Computed values

Crystal; System; Method; a_iso(¹¹B) [MHz]; Dipolar hyperfine coupling T of ¹¹B (A∥ = a_iso + 2T) [MHz]; ¹¹B quadrupolar coupling constant CQ [MHz]; Spin density integrated over the atom's Voronoi cell [electrons]
cubic BN; V_B–Si_B pair, charge +1, spin 3/2, about Cs symmetry, nucleus: B with 4 N at 1.53 to 1.58 Å, 3.09 Å from the atom with the most spin, mean of 2 alike; PBEsol on HSE06 geometries; -4.63; 0.89; 0.32; 0.001